Calculated properties

## rhombohedral BiInTe2 [R-3m]
r²SCAN+rVV10 results
energy of the cheapest swap of two unlike atoms: 0.60 eV

## TiV2O7 [Pa-3]
r2SCAN results
energy of the cheapest swap of two unlike atoms: 1.33 eV

## tetragonal CaMnRuGe2 [I-4m2]
r2SCAN results
energy of the cheapest swap of two unlike atoms: 0.23 eV

## tetragonal Ag2ZnGeTe4 [I-42m], elements: metals
r2SCAN results
energy of the cheapest swap of two unlike atoms: -0.04 eV

## Fe13Ge3 [Pm-3m]
r2SCAN results
energy of the cheapest swap of two unlike atoms: 0.02 eV

## tetragonal CoNi6Al [P4/mmm]
r2SCAN results
energy of the cheapest swap of two unlike atoms: 0.14 eV

## orthorhombic Y2MgTe [Cmcm]
r²SCAN+rVV10 results
energy of the cheapest swap of two unlike atoms: 1.21 eV

## orthorhombic HfCoAl2 [Cmcm]
r2SCAN results
energy of the cheapest swap of two unlike atoms: 1.60 eV

## orthorhombic Mn2CoAl2B2 [Cmmm]
r2SCAN results
energy of the cheapest swap of two unlike atoms: 1.03 eV

## monoclinic Na2HfTe3 [C2/m]
r²SCAN+rVV10 results
energy of the cheapest swap of two unlike atoms: 0.83 eV

## ZnInAlS4 [I-4]
r²SCAN+rVV10 results
energy of the cheapest swap of two unlike atoms: 0.20 eV

## tetragonal ScMgCo4B4 [P4/mmm]
r2SCAN results
energy of the cheapest swap of two unlike atoms: -0.16 eV

## chalcopyrite BeSnAs2 [I-42d]
r2SCAN results
energy of the cheapest swap of two unlike atoms: 0.96 eV

## TaCo2Al5 [I4/mmm]
r2SCAN results
energy of the cheapest swap of two unlike atoms: 2.18 eV

## monoclinic ZrFe3Si2 [C2/m]
r2SCAN results
energy of the cheapest swap of two unlike atoms: 2.01 eV

## Fe3Pt4Ga [P4/mmm], elements: metals
r2SCAN results
energy of the cheapest swap of two unlike atoms: -0.35 eV

## SrMg2As2 [P-3m1]
r2SCAN results
energy of the cheapest swap of two unlike atoms: 2.73 eV

## orthorhombic Na2MnSe2 [Ibam], elements: metals
r2SCAN results
energy of the cheapest swap of two unlike atoms: 1.62 eV

## NdMgHg [P-62m]
r2SCAN results
energy of the cheapest swap of two unlike atoms: 0.87 eV

## half-Heusler zirconium nickel stannide [F-43m], elements: metals
r²SCAN+rVV10 results
remark: another defect is cheaper
energy of the cheapest swap of two unlike atoms: 5.35 eV

## tetragonal MnFeAl4 [P4/mmm]
r2SCAN results
energy of the cheapest swap of two unlike atoms: 0.31 eV

## tau-boride Ti3Co20B6
r2SCAN results
energy of the cheapest swap of two unlike atoms: 0.73 eV

## Fe5Al8 [I-43m]
r2SCAN results
energy of the cheapest swap of two unlike atoms: 0.39 eV

## hexagonal Laves phase ScFe2 [P6_3/mmc]
r2SCAN results
energy of the cheapest swap of two unlike atoms: 1.91 eV

## trigonal MoAlGe [P3_212]
r2SCAN results
energy of the cheapest swap of two unlike atoms: 0.28 eV

## monoclinic Zn2TeO5 [C2/c]
r2SCAN results
energy of the cheapest swap of two unlike atoms: 3.34 eV

## Ti2MnOs [Fm-3m]
r2SCAN results
energy of the cheapest swap of two unlike atoms: 0.00 eV

## rhombohedral Sc2GeS [R-3m]
r2SCAN results
remark: another defect is cheaper
energy of the cheapest swap of two unlike atoms: 6.81 eV

## tetragonal AgCuHgSnSe4 [I-4]
r²SCAN+rVV10 results
energy of the cheapest swap of two unlike atoms: -0.04 eV

## SnIrSe [P21/c]
r2SCAN results
energy of the cheapest swap of two unlike atoms: 4.68 eV

## La5In2 [C2/c], elements: metals
r2SCAN results
energy of the cheapest swap of two unlike atoms: 0.40 eV

## MgCr2O4 [Fd-3m]
r²SCAN+U results
energy of the cheapest swap of two unlike atoms: 2.03 eV